DFT results

At the r2SCAN level, the hafnium-vacancy pair (Hf_Si–V_N) in beta-Si3N4 (space group P63/m, No. 176) (3-coordinate N site, mean N–Si bond length 1.73 Å, spin-only moments 0 μB (charge +1) and 1 μB (charge 0)) (remark: from an extrapolated curve; such barriers missed their lab check, and real ones can be far lower) shows a classical electron capture barrier at charge +1 from the configuration coordinate diagram of 2.40 eV. According to HSE06, molybdenum at the gallium position in zinc blende GaP (space group F-43m, No. 216) (spin-polarized, total moment 1 μB at charge state 0 and 0 μB at charge state -1) (remark: such barriers missed their lab check, and real ones can be far lower) has a classical electron capture barrier at charge 0 from the configuration coordinate diagram of 1.50 eV and a non-radiative electron-capture barrier by Marcus theory, starting from charge state 0 of 1.50 eV. According to DD-r2SCAN, osmium at the cadmium position in zinc blende CdTe (space group F-43m, No. 216) (spin-polarized, total moment 2 μB at charge state 0 and 3 μB at charge state -1) (remark: the spin is unsure; a lower electronic state was found; such barriers missed their lab check, and real ones can be far lower) has a classical electron capture barrier at charge 0 from the configuration coordinate diagram of 0.03 eV, a non-radiative electron-capture barrier by Marcus theory, starting from charge state 0 of 0.03 eV and a ΔEb for h⁺ capture (Marcus), initial charge state -1 of 1.74 eV. At the DD-r2SCAN level, Pt on Si's site next to interstitial Si in diamond cubic Si (space group Fd-3m) (net spin 1 μB at charge +1 and 0 μB at charge 0) (remark: it has rearranged away from the named sites; from an extrapolated curve; such barriers missed their lab check, and real ones can be far lower) shows a height of the crossing point above the initial-state minimum in the configuration coordinate diagram, hole capture at q = 0 of 0.00 eV and a ΔEb for h⁺ capture (Marcus), initial charge state 0 of 0.01 eV. At the HSE06 level, N on O's site next to interstitial H in alpha-quartz SiO2 (space group P3221) (net spin 1 μB at charge -1 and 0 μB at charge -2, in a metastable form at charge -2) (remark: one charge is never the lowest (negative U); the pair isn't bound at some charges; the carrier changes its orbital on the way; one vibration describes it poorly; such barriers missed their lab check, and real ones can be far lower) shows a classical electron capture barrier at charge -1 from the configuration coordinate diagram of 0.64 eV. At the HISS level, a vacancy of Zn in zinc-blende ZnSe (space group F-43m) (net spin 0 μB at charge 0 and 1 μB at charge -1, in a metastable form at charge -1) (remark: one vibration describes it poorly; such barriers missed their lab check, and real ones can be far lower) shows a classical electron capture barrier at charge 0 from the configuration coordinate diagram of 0.00 eV. At the r2SCAN level, the nitrogen-hydrogen pair (N_O–H_i) in β-Ga2O3 (O site, CN = 3 (Ga), d_avg = 1.87 Å, M = 0 μB (q = +2), 1 μB (q = +1), metastable at q = +1) (remark: one charge is never the lowest (negative U); the pair isn't bound at some charges; from an extrapolated curve; such barriers missed their lab check, and real ones can be far lower) shows a classical electron capture barrier at charge +2 from the configuration coordinate diagram of 0.08 eV. According to r2SCAN, a vacancy of Ti in tetragonal SrTiO3 (space group I4/mcm) (net spin 1 μB at charge -1 and 0 μB at charge -2, in a metastable form at charge -1) (remark: one charge is never the lowest (negative U); one charge would lose its carrier to a band; depends on the cell's size; may include a distortion of the host itself; such barriers missed their lab check, and real ones can be far lower) has a classical electron capture barrier at charge -1 from the configuration coordinate diagram of 0.16 eV.